{"compound": "Mn2SiSe4", "space_group": "I-42m", "method": "PBEsol", "polycrystalline shear wave velocity [km/s]": 1.709, "θ_D from the mean sound velocity [K]": 197.8}
{"compound": "baddeleyite-type titania", "system": "uniaxial [010] strain of +3%", "method": "PBEsol", "hole conductivity effective mass (directional harmonic mean) [mₑ]": 1.002, "strain energy [meV/atom]": 7.828, "σ_uniaxial (tensile > 0) [GPa]": 8.987, "expt.": "unstrained TiO2 (anatase, I41/amd): hole mass 0.8 m_e"}
{"compound": "VTaFe4", "space_group": "F-43m", "method": "SevenNet-0 (machine-learned potential)", "lowest zone-centre optic mode frequency (negative when imaginary) [cm⁻¹]": 98.17}
{"compound": "Hf2SnGeO8", "space_group": "I-4m2", "system": "+2.25% shear strain between [110] and [001]", "method": "GLLB-SC", "theoretical band gap E_g [eV]": 5.83}
{"compound": "InNb3Ru4", "space_group": "R-3m", "method": "r2SCAN", "mean atomic volume [Å^3/atom]": 15.9}
{"compound": "ordered Mo0.5W0.5B2", "space_group": "R-3m", "system": "0% unlike-species pairs, R-3m ordering", "method": "PBEsol", "formation energy per atom [eV/atom]": -0.44}
{"compound": "GeRu3", "space_group": "P6_3/mmc", "method": "PET-OMat-S (machine-learned potential)", "mean atomic volume [Å^3/atom]": 14.1}
{"compound": "CaAlGe", "space_group": "P-6m2", "method": "PBEsol", "lowest zone-centre optic mode frequency (negative when imaginary) [cm⁻¹]": 40.36}